First-principles data

| Formula | Space group | System | Functional | Remark | Result |
|---|---|---|---|---|---|
| amorphous In-Ga-Zn oxide (In:Ga:Zn = 10:1:1) | - | In atom (bonded to 5 O at 2.06 to 2.31 Å), defect-free, quenched sample 7 | r2SCAN with semicore states | such values missed their lab check, which had only other elements; a learned potential made the glass; the sign means little, as η is near 1 | quadrupole coupling C_Q of ¹¹⁵In 134 MHz |
| interstitial H in amorphous In-Sn oxide (In:Sn = 5:1) | - | charge +1, as a hydroxyl whose O is bonded to Sn at 2.04 Å, In at 2.11 Å, with the next O 1.63 Å from H | r²SCAN | a learned potential made the glass; this method's wavenumbers just missed their lab check | harmonic O-H stretch wavenumber 2984 cm-1; O-H bond length 0.999 Å; Bader charge of H 0.64 e |
| tetragonal TiAlN$_2$ | I4$_1$/amd, no. 141 | Ga at the Ti position (GaTi), atomically ordered alloy | RPBE on r2SCAN geometries | not checked against measurements | solution energy (against bulk Ga and bulk Ti) 3.54 eV |
| free-standing (100) slab of tetragonal (P42/nmc) Hf$_{0.5}$Zr$_{0.5}$O$_2$ with 8 cation layers | - | Miller indices referred to a 3.6 × 3.6 × 5.2 Å cell, alternating Hf and Zr planes, 1 HCl adsorbed per 37 Å² cell on each surface | r2SCAN+rVV10 | not checked against measurements; the bare film is only metastable | energy change from the bare film (per HCl taken up, negative if favorable) -2.792 eV |
| hydroxylated α-cristobalite SiO$_2$(101) (single silanols, 4.9 OH/nm²) | - | band of the antisymmetric deformation of CH3 bonded to Si (6 modes per cell) at the reacting site after the step Hf-O-H* + SiMe3(NMe2) → Hf-O-SiMe3* + HNMe2 (earlier: HfCl4 binds at O-H and loses Cl as HCl, then H2O replaces the grafted group's Cl with OH, releasing HCl (three times)), lateral cell size 1.6 nm² | rev-vdW-DF2 | such values missed their lab check in r2SCAN+rVV10; another conformer than in r2SCAN+rVV10; the product may have lower forms | harmonic wavenumber (intensity-weighted mean) 1406 cm-1 |
| amorphous InGaZnO4 of low density (5.24 g/cm³) | - | O atom (neighbours Ga at 1.81 Å (which has 4 O), Zn at 1.87 Å (3 O), Zn at 1.98 Å (4 O)), defect-free, quenched sample 6, 1 eV broadening, energy scale calibrated to ZnO's measured peak | r2SCAN with half a core hole | such values missed their lab check; a learned potential made the glass | onset of the O K-edge absorption (where the cross-section reaches 0.25 Mb) 532.28 eV; centroid of the O K-edge absorption (over 528 to 548 eV) 538.90 eV; peak energy of the O K-edge absorption (the only peak) 536.2 eV |
| dissociation of adsorbed HCOOH into adsorbed CHOH and O on O-precovered Ru(0001) (5.9 O atoms per nm²) | - | simulation cell of 1.02 nm² in the surface plane | r2SCAN+rVV10//rev-vdW-DF2 | the same calculation in rev-vdW-DF2 missed its lab check on clean surfaces' barriers; the barrier may be too high, as the path starts above the reactants' lowest state; any barrier to entering the layer is left out | energy of the transition state relative to the gas-phase reactant 0.02 eV |
| orthorhombic titanium disilicide | Fddd, no. 70 | Cr at the Ti position (CrTi) | optB86b-vdW on r2SCAN geometries | not checked against measurements | solution energy (against bulk Cr and bulk Ti) 1.00 eV |
| pristine Mo(110) | - | intact adsorbed SiH2(NEt2)2, adsorbate coverage of 0.65 per nm² | r2SCAN on r2SCAN+rVV10 geometries | at best metastable, as a reacted form is lower | work function with the adsorbate 3.53 eV |
| amorphous 1:3:6 indium-gallium-zinc oxide | - | Zn atom (neighbours O at 1.93, 1.98 and 2.04 Å; nearest metal Zn at 2.80 Å; 1.58 Å from the defect) at an O vacancy with one H 2.4 Å away (charge 0; as H on metal; the missing O was bonded to 1 Ga and 2 Zn; the metals nearest to the vacant site are Zn at 1.6 Å, Ga at 1.8 Å, Ga at 2.7 Å, Zn at 2.9 Å and Zn at 3.4 Å) | HSE06 on r2SCAN geometries | a learned potential made the glass; this form is never the stable one in HSE06 | net s spin on the atom (in its PAW sphere) 0.068 electrons; net p spin on the atom (in its PAW sphere) 0.058 electrons; net d spin on the atom (in its PAW sphere) 0.000 electrons |
| hexagonal La2O3 | P-3m1 | N on O's site next to a vacancy of La, charge +1, at a 4-fold site of O, C1 symmetry, local vibrational mode: the 3rd highest of 3 | PBEsol at r2SCAN's lattice | its lab check passed, but had no case like this | harmonic wavenumber 661 cm-1 |
| β-Si$_3$N$_4$(0001) with NH$_2$ and NH coverages of 6.0 and 6.0 nm⁻² | - | band of the bend of CH bonded to two C and Ru (mixed with the C-C stretch of CH bonded to two C and Ru; the highest in wavenumber of 7 such; 2 modes per cell) at the reacting site after the step Ru(chd)(CO)3 → Ru(chd)(CO)2* + CO (chd = 1,3-cyclohexadiene), lateral cell size 1.5 nm² | r2SCAN+rVV10 | not checked against measurements; the product may have lower forms | infrared intensity (per cell, field normal to the surface) 0.0 km/mol |